Crystal & Symmetry & System & Method & Remark & Formation energy [eV] \\
\hline
tetragonal LiF & I4/mmm & neutral point defect V_Li, under +0.5% of biaxial strain in the (001) plane, 32-atom cell, F-rich & PBE & - & 0.69 \\
monoclinic GaB6As & C2 & neutral point defect As_i, 32-atom cell, from the pure elements & PET-OMat-S (machine-learned potential) & - & 1.71 \\
trigonal Sn4S5Se3 & P3m1 & neutral point defect Sn_Se (site 3 of 3), 36-atom cell, from the pure elements & r2SCAN+rVV10 & doubtful: it includes the strain energy of another functional's geometry & 1.71 \\
rhombohedral HfNb2VC4 & R3m & neutral point defect Vac_C (next to 3 Hf and 3 Nb), 32-atom cell, from the pure elements & MACE-MPA-0 (machine-learned potential) & - & 0.69 \\
HfZrO4 & I41/a & neutral O vacancy, 24-atom cell, from the pure elements & PBEsol & - & 6.11 \\
B4NP3 & Pmm2 & neutral P vacancy (site 2 of 2), 32-atom cell, from the pure elements & PBE+D3 & doubtful: it includes the strain energy of another functional's geometry & 5.18 \\
rhombohedral Si2CGe & R3m & neutral point defect Ge_Si (next to 1 C), 28-atom cell, from the pure elements & PBEsol & - & 0.53 \\
orthorhombic Ga2Al2SbAs3 & Amm2 & neutral point defect As_Sb, 48-atom cell, from the pure elements & PBEsol & - & -0.75 \\